Calculated properties

a 5-atom Zn cluster on bare cubic TaN(100), distorted, unreacted with the surface by RPBE (remark: the same calculation in r2SCAN+rVV10 missed its lab check; a larger cell may hold a lower, longer shape; a soft, vacancy-free slab, unlike the real crystal) -> E(heaped or upright) − E(flat-lying) 0.24 eV
1T-hafnium(IV) sulfide, Ti_i, chemical potentials referenced to the elemental phases by HSE06 hybrid DFT (remark: a lower state may be missing; a hybrid suits this metal reservoir poorly; not checked against measurements) -> E_form (EF at midgap) -2.65 eV, preferred defect charge q with the electron chemical potential at mid-gap 3 e, E_f(q = +3, EF = E_VBM) -5.45 eV, E_f(q = +2, EF = E_VBM) -4.51 eV, E_f(q = +1, EF = E_VBM) -2.83 eV
3C-carborundum in F-43m, cubic, Mo_Si, total magnetic moment 1 μB for q = +1 and 2 μB for q = 0 by HISS + one-dimensional multiphonon theory with HSE06 coupling (remark: other routes probably dominate; such values missed their lab check badly, and real capture can be far faster) -> direct multiphonon-emission cross section for conduction-band electron capture at 300 K, q = +1 9.3e-24 cm²
reaction Zr(N(CH3)2)2* → Zr(CH3NCH2)(N(CH3)2)* + H* on Al-terminated D023-ZrAl3(110) by optB88-vdW//rev-vdW-DF2 (remark: the same calculation in rev-vdW-DF2 missed its lab check; the barrier may be too low, as DFT didn't follow the whole path) -> Ea from the adsorbed reactant 0.60 eV
gaseous TiCp(NMe2)3, name: (cyclopentadienyl)tris(dimethylamido)titanium by G0W0@ωB97X-D3(BJ)//ωB97X-D3(BJ) (remark: not checked against measurements) -> ionization energy of occupied level 7, counted from the highest, degenerate levels grouped 12.5 eV, ionization energy of occupied level 8, counted from the highest, degenerate levels grouped 13.1 eV, ionization energy of occupied level 9, counted from the highest, degenerate levels grouped 13.4 eV, ionization energy of occupied level 10, counted from the highest, degenerate levels grouped 13.5 eV, ionization energy of occupied level 11, counted from the highest, degenerate levels grouped 14.5 eV, ionization energy of occupied level 12, counted from the highest, degenerate levels grouped 14.8 eV
OH on S's site in free-standing monolayer GeS (puckered) by HSE06 hybrid DFT -> most positive stable charge state 1 e, lowest thermodynamically stable charge state -1 e
polar o-HfO2 co-doped on the cation sublattice with Mg (6.25%) and Mo (6.25%), stress-free, one SQS (Hf28Mg2Mo2O64), homogeneous switching, polar layers become spacers and spacers become polar by r2SCAN+rVV10 (remark: another path to the same state is lower) -> volume per cation at the transition state 34.72 Å^3, calculated band-gap energy (at the transition state) 2.47 eV
TaSi2 in P6222, free-standing 1.2 nm thick (10-10) film, 17 atomic layers, both faces Si-terminated and cut 0.66 Å above the next Si layer, 300 K, current along [0001] by RPBE on rescaled r2SCAN geometries (remark: not checked against measurements) -> ballistic conductance per unit width 6.03 G₀/nm, ballistic Landauer conductance per cross-sectional area G/A 0.387 ×10¹⁵ S/m², bulk-normalized ballistic conductance per area 1.16, fraction of bulk conductivity at the same constant scattering time 0.407
Al substituting for Mo at the coincidence interface of tetragonal MoSi2(110) with Si-terminated 3C-SiC(111), one solute atom per 0.71 nm², matched at 4:9 surface cells, rotated by 0.1°, SiC strained by -2% and -2.3% by DFT (PBEsol) (remark: not checked against measurements; an idealized interface, with no sites tried inside the SiC) -> impurity segregation energy at the most favourable site with respect to a substitutional lattice site in bulk MoSi2 (negative = exothermic) -2.12 eV
amorphous In-Ga-Zn-O (In:Ga:Zn = 1:3:2), Ga atom (bonded to 4 O; 3.79 Å from the defect) at an O vacancy (charge +2; the missing O was bonded to 2 Ga; nearest metals Ga at 1.6 Å, Ga at 2.7 Å, Zn at 2.8 Å, Ga at 3.1 Å and In at 3.5 Å) by r2SCAN meta-GGA (remark: such values missed their lab check; a learned potential made the glass; includes a lasting rearrangement of the glass) -> ⁷¹Ga C_Q 9.2 MHz, asymmetry parameter η of the electric field gradient tensor 0.74
a single Nb adatom on Os(0001) by r2SCAN+rVV10 -> nearest-neighbor Os distance at the lowest-energy site 2.46 angstrom, adatom z coordinate at its ground-state site, with the clean surface's topmost atom at z = 0 1.88 angstrom, net atomic charge from Bader analysis at the most stable site 0.96 e, unsigned Hirshfeld spin moment of the adatom in its ground-state adsorption site 0.00 Bohr magnetons, energy in the hcp hollow less that in the fcc hollow -0.437 eV
monoclinic hafnium(IV) oxide in P2_1/c, monoclinic, Y_Hf–F_O pair, charge 0, on the O site with 3 Hf at 2.04 to 2.14 Å, atom: Hf with 6 O at 2.04 to 2.22 Å and 1 F at 2.11 Å, 2.1 Å from the defect by HSE06 ΔSCF on r2SCAN geometries (remark: such values missed their lab check, which had only other elements; the frozen core may make Hf's shifts 10 to 20% too large) -> Hf 4f BE shift vs. pristine crystal 0.29 eV
aluminium antimonide (AlSb) in F-43m, cubic, Sb primary knock-on atom (PKA), PKA coordinated by 4 Al, 144-atom supercell, 0 K, recoil direction [1 0.08 0.09], 55° from the direction to a bonded neighbor, impact parameter 1.6 Å with the Al atom 4.9 Å ahead, single trajectory, PKA energy 14.3 eV by r2SCAN molecular dynamics -> PKA kinetic energy at t = 861.98 fs 0.25 eV
ordered AlSb0.125As0.875 in F-43m, cubic, Mo_i, alloy with an ordered atomic arrangement by r2SCAN with HSE06 band edges (remark: a lower state may be missing; less sure for a partly filled d or f shell; a charge may not be stable) -> (+2/+1) double donor level above the valence band 0.29 eV, (+2/+1) double donor level below the conduction band 1.36 eV
TiN(100) slab, bare before N was replaced by 3 Cl at 2.8 per nm², recoil ejection of TiCl2 from the surface, collective outward surface-normal recoil of 11.29 eV on TiCl2 with its co-shared ligands, 3 Ti-N and 5 Cl-Ti substrate bonds, Ti 2.69 Å below the highest atom, 0.71 nm² cell, 0 K, one trajectory by r2SCAN molecular dynamics -> TiCl2 height at 133.52 fs relative to its initial position 3.54 angstrom, TiCl2 height at 161.01 fs relative to its initial position 4.04 angstrom, TiCl2 height at 191.89 fs relative to its initial position 4.53 angstrom, TiCl2 height at 227.66 fs relative to its initial position 5.03 angstrom, TiCl2 height at 269.77 fs relative to its initial position 5.53 angstrom, TiCl2 height at 320.02 fs relative to its initial position 6.02 angstrom
polar orthorhombic (Pca21) HfO2 with Y on 6.25% of the cation sites and Mo on 3.12% of the cation sites, stress-free, one quasi-random Hf29Y2MoO64 cell by HSE06 hybrid DFT (remark: not checked against measurements) -> average ion-clamped dielectric constant ε∞ 4.47
tungsten(IV) sulfide (WS2), W primary knock-on atom (PKA), 2H polytype, 6-fold S-coordinated, 150-atom supercell at 0 K, r2SCAN+rVV10 lattice constants, recoil ~3° off a bond axis, pointing towards that neighbour, 3° from the nearest bond direction, 130° from the c axis, impact parameter 0.1 Å to the S atom 2.4 Å ahead by r2SCAN molecular dynamics (remark: not checked against measurements) -> threshold displacement energy for any permanent damage 26.0 eV, threshold displacement energy for Frenkel pair formation (not necessarily involving the struck atom) 26.0 eV
amorphous In-Ga-Zn oxide (In:Ga:Zn = 1:2:1), O atom (bonded to 1 In and 2 Ga; 3.62 Å from the defect) at an O vacancy holding one H (charge +1; as H on metal; the missing O was bonded to 1 In and 2 Ga; nearest metals Ga at 1.8 Å, Ga at 2.2 Å, In at 3.3 Å, In at 3.4 Å and Ga at 3.5 Å) by r2SCAN meta-GGA (remark: such values missed their lab check; a learned potential made the glass) -> NQCC C_Q for ¹⁷O 4.70 MHz, asymmetry parameter η of the electric field gradient tensor 0.65
hydroxylated rutile SnO2 (110) surface with terminal and bridging OH densities of 4.7 and 4.7 nm⁻² respectively, reaction O-Ga(NMe2)2* + H2O → O-Ga(NMe2)(OH)* + HNMe2 (co-reactant's ligand exchange; following O-H* + Ga(NMe2)3 → O-Ga(NMe2)2* + HNMe2; the grafted Ga is bonded to one O and one OH of the surface), 1.29 nm² surface cell by rev-vdW-DF2//r2SCAN+rVV10 (remark: r2SCAN+rVV10 missed its lab check on barriers; a barrierless path may exist; other bonds change too; sensitive to the slab's thickness; the reference surface relaxed to a lower form; the starting surface has a lower form; the surface rearranged as it relaxed) -> apparent barrier referenced to separated reactants 0.16 eV
non-crystalline Al2O3 with OH, rearranged, then with added HCl at an areal density of 0.9 nm⁻², recoil ejection of Cl from the surface, T = 0 K, cell area A = 1.11 nm², outward recoil ⊥ surface, Cl bound to 1 surface Al, height −0.34 Å relative to the topmost atom by r2SCAN molecular dynamics (remark: not checked against measurements; a learned potential made the glass) -> residual outward Ek of escaped Cl (est., E_recoil = 6.599 eV) 0.38 eV, residual outward Ek of escaped Cl (est., E_recoil = 8.024 eV) 1.88 eV
lead(II) zirconate (PbZrO3) in Pbam, orthorhombic, As_i by r2SCAN with HSE06 band edges (remark: a lower state may be missing; an unsure finite-size correction; such peaks were too low in GaN) -> PL peak position for radiative electron capture by the +5 charge state 1.16 eV
amorphous InGaO_x (In/Ga = 1/1), O atom (bonded to 2 In and 1 Ga; 3.41 Å from the defect) at an O vacancy with one H 3.3 Å away (charge -1; as H on metal; the missing O was bonded to 1 In and 2 Ga; the metals nearest to the vacant site are In at 1.5 Å, Ga at 1.7 Å, Ga at 2.7 Å, Ga at 3.5 Å and In at 3.7 Å) by r2SCAN meta-GGA (remark: such values missed their lab check; a learned potential made the glass; metals trap two of the electrons, and in HSE06 such forms are almost never as stable as charge +1) -> NQCC C_Q for ¹⁷O 5.42 MHz, asymmetry parameter η of the electric field gradient tensor 0.43
cyclo[C(CH3)(SiCl3)CHCHCHCH]* splitting into cyclo[C(CH3)(SiCl2)CHCHCHCH]* and Cl* on Si-terminated HfSi(210) (lattice axes b < c < a) by optB88-vdW//rev-vdW-DF2 (remark: not checked against measurements) -> energy of reaction with all species adsorbed separately -2.00 eV
one Se atom on free-standing monolayer 1H-WSe2 with two Se vacancies, one in each face and as close as they can be by RPBE-D3(0) on r2SCAN+rVV10 geometries (remark: barely checked against measurements) -> E_ads at the preferred site (vs. isolated atom, > 0 if bound) 4.67 eV, energy of the deepest site relative to adsorption on the pristine sheet -3.33 eV